Computed values

Calculations on bis(cyclopentadienyl)ruthenium adsorbed on a full inhibitor layer of acetylacetone (enol) (bound by Hacac → C5H7O2* + ½ H2; 2.7 per nm²), less one molecule per cell, on clean Cu(111) (in-plane cell area 1.48 nm², pressure of the gas 10 Pa) with transition-state theory on r2SCAN+rVV10 (remark: not checked against measurements; with estimated vibrations) yield a lg θ_eq for molecular adsorption at 250 °C, with no reactions considered of -3.4.
Calculations on RuO4 adsorbed on a full inhibitor layer of 2,2,6,6-tetramethyl-3,5-heptanedione (enol) (bound by Hthd + NH2* → C11H19O2* + NH3; 1.7 per nm²), less one molecule per cell, on amorphous Si3N4 with 4.3 NH2 and 4.3 NH per nm² (1.16 nm² cell, gas at 10 Pa) with transition-state theory on rev-vdW-DF2//r2SCAN+rVV10 (remark: not checked against measurements; one patch of a glass that a learned potential made; the reference layer relaxed to a lower form; the slab has a lower form; with estimated vibrations) yield a lg θ_eq for molecular adsorption at 250 °C, with no reactions considered of -5.8.
Calculations on MoF6 adsorbed on a full inhibitor layer of acetic acid (bound by AcOH → C2H3O2* + ½ H2; 7.4 per nm²) on clean W(110) (in-plane cell area 1.48 nm², pressure of the gas 10 Pa) with transition-state theory on optB88-vdW//r2SCAN+rVV10 (remark: not checked against measurements; each molecule is taken to wait as the bound ion; the adsorbed precursor is ionized, so this holds only at about one per cell; with estimated vibrations) yield a lg θ_eq for molecular adsorption at 400 °C, with no reactions considered of -0.3.
With transition-state theory on ωB97M-V//r2SCAN+rVV10, we obtain for MoOF4 adsorbed on amorphous HfO2 with 6.7 OH per nm² (1.19 nm² cell, gas at 10 Pa) (remark: not checked against measurements; includes a rearrangement of the surface; one patch of a glass that a learned potential made; the adsorbed molecule has a nearly broken bond) a lg θ_eq for molecular adsorption at 250 °C, with no reactions considered of 0.0.
Calculations on HfCl4 adsorbed on a full inhibitor layer of CF3COOH (bound by CF3COOH + OH* → C2O2F3* + H2O; 3.4 per nm²) on amorphous SiO2 with 4.1 OH per nm² (1.45 nm² cell, gas at 10 Pa) with transition-state theory on r2SCAN+rVV10 (remark: not checked against measurements; one patch of a glass that a learned potential made; the slab has a lower form; with estimated vibrations) yield a lg θ_eq for molecular adsorption at 250 °C, with no reactions considered of -6.7.
With transition-state theory on optB88-vdW//r2SCAN+rVV10, we obtain for tricarbonyl(2,3-dimethylbutadiene)ruthenium adsorbed on a full inhibitor layer of bis(dimethylamino)dimethylsilane (bound by SiMe2(NMe2)2 → SiC4H12N* + C2H6N*; 1.1 per nm²) on bare TiN(100) (1.78 nm² cell, gas at 10 Pa) (remark: not checked against measurements; with estimated vibrations) a lg θ_eq for molecular adsorption at 250 °C, with no reactions considered of -7.3.
Calculations on Mo(CO)6 adsorbed on a full inhibitor layer of 1-octanethiol (bound by OctSH + OH* → C8H17S* + H2O; 4.5 per nm²) on amorphous Al2O3 with 7.2 OH per 100 Å² of surface (in-plane cell area 1.11 nm², pressure of the gas 10 Pa) with transition-state theory on rev-vdW-DF2//r2SCAN+rVV10 (remark: not checked against measurements; one patch of a glass that a learned potential made; the slab has a lower form; with estimated vibrations) yield a lg θ_eq for molecular adsorption at 250 °C, with no reactions considered of -9.9.
Calculations on bis(diethylamino)silane adsorbed on bare Ru(0001) (1.57 nm² cell, gas at 10 Pa) with transition-state theory on r2SCAN+rVV10 yield a lg θ_eq for molecular adsorption at 250 °C, with no reactions considered of -0.1.
With transition-state theory on rev-vdW-DF2//r2SCAN+rVV10, we obtain for bis(ethylcyclopentadienyl)ruthenium adsorbed on a full inhibitor layer of acetylacetone (enol) (bound by Hacac + OH* → C5H7O2* + H2O; 3.1 per nm²), less one molecule per cell, on amorphous Ta2O5 with 4.7 OH per nm² (1.27 nm² cell, gas at 10 Pa) (remark: not checked against measurements; one patch of a glass that a learned potential made; the slab has a lower form; with estimated vibrations) a lg θ_eq for molecular adsorption at 250 °C, with no reactions considered of -5.8.
Calculations on bis(cyclopentadienyl)dihydridomolybdenum adsorbed on a full inhibitor layer of acetylacetone (enol) (bound by Hacac → C5H7O2* + ½ H2; 3.3 per nm²) on clean Mo(110) (in-plane cell area 1.54 nm², pressure of the gas 10 Pa) with transition-state theory on optB88-vdW//r2SCAN+rVV10 (remark: not checked against measurements; with estimated vibrations) yield a lg θ_eq for molecular adsorption at 250 °C, with no reactions considered of -6.9.
Calculations on tricarbonyl(trimethylenemethane)ruthenium adsorbed on a full inhibitor layer of acetylacetone (enol) (bound by Hacac + OH* → C5H7O2* + H2O; 2.8 per nm²), less one molecule per cell, on model of the native oxide film on cobalt, wurtzite CoO(0001) with bridging OH at a surface density of 5.7 nm⁻² (in-plane cell area 1.40 nm², pressure of the gas 10 Pa) with transition-state theory on r2SCAN+rVV10 (remark: not checked against measurements; with estimated vibrations) yield a lg θ_eq for molecular adsorption at 250 °C, with no reactions considered of -7.7.
With transition-state theory on optB88-vdW//r2SCAN+rVV10, we obtain for HfI4 adsorbed on Si(100)-(2×1) with H-Si-Si-H surface dimers (one H per dimer atom) (in-plane cell area 1.18 nm², pressure of the gas 10 Pa) (remark: not checked against measurements) a lg θ_eq for molecular adsorption at 250 °C, with no reactions considered of -8.4.
With transition-state theory on optB88-vdW//r2SCAN+rVV10, we obtain for tricarbonyl(trimethylenemethane)ruthenium adsorbed on a full inhibitor layer of (dimethylamino)trimethylsilane (bound by SiMe3(NMe2) → SiC3H9* + C2H6N*; 1.3 per nm²) on bare (001) face of TiSi2 in the C54 structure (Strukturbericht notation) (in-plane cell area 1.57 nm², pressure of the gas 10 Pa) (remark: not checked against measurements; the slab has a lower form; with estimated vibrations) a lg θ_eq for molecular adsorption at 250 °C, with no reactions considered of -7.9.
With transition-state theory on HSE06-D3(BJ)//r2SCAN+rVV10, we obtain for H2 adsorbed on a full inhibitor layer of butanal (bound by butanal + H* → C4H9O*; 3.0 per nm²) on monoclinic ZrO2(-111), hydroxylated (4.5 bridging OH per nm²) (in-plane cell area 1.33 nm², pressure of the gas 10 Pa) (remark: r2SCAN+rVV10 missed its lab check on layers' densities and losses; the reference surface relaxed to a lower form) a lg θ_eq for molecular adsorption at 250 °C, with no reactions considered of -7.9.
Calculations on bis(ethylcyclopentadienyl)ruthenium adsorbed on a full inhibitor layer of butanal (bound by butanal → C4H7O* + ½ H2; 6.1 per nm²), less one molecule per cell, on clean Co(0001) (in-plane cell area 1.47 nm², pressure of the gas 10 Pa) with transition-state theory on optB88-vdW//r2SCAN+rVV10 (remark: not checked against measurements; the reference layer relaxed to a lower form; with estimated vibrations) yield a lg θ_eq for molecular adsorption at 250 °C, with no reactions considered of -8.3.
With transition-state theory on HSE06-D3(BJ)//r2SCAN+rVV10, we obtain for tetrakis(dimethylamido)titanium adsorbed on a full inhibitor layer of aniline (bound by aniline + OH* → C6H6N* + H2O; 2.7 per nm²), less one molecule per cell, on amorphous TiO2 with 4.1 OH per 100 Å² of surface (in-plane cell area 1.46 nm², pressure of the gas 10 Pa) (remark: not checked against measurements; one patch of a glass that a learned potential made; with estimated vibrations) a lg θ_eq for molecular adsorption at 250 °C, with no reactions considered of -2.5.
With transition-state theory on r2SCAN+rVV10, we obtain for H2 adsorbed on amorphous WO3 with 4.1 OH per nm² (a model of tungsten's native oxide), carrying the product of O-H* + Ru(EtCp)2 → O-Ru(EtCp)* + EtCpH (in-plane cell area 1.46 nm², pressure of the gas 10 Pa) (remark: not checked against measurements; one patch of a glass that a learned potential made) a lg θ_eq for molecular adsorption at 250 °C, with no reactions considered of -6.9.